DFT results

RhTeI in P3m1; r²SCAN+rVV10; density: 7.13 g/cm³; energy above competing phases: 25 meV/atom; cohesive energy: 3.65 eV/atom
FeTlCl3 in Cmmm; r²SCAN+U+rVV10; volume: 23.8 Å³/atom
AuSmAs2 in Pnma; r2SCAN meta-GGA; formation energy: -0.87 eV/atom
AlCuNa2As2 in Ibam; an optimally tuned hybrid (PBE-based, with a spin-orbit correction); theoretical excess of the least direct gap over the band gap, by the optimally tuned hybrid: 0.00 eV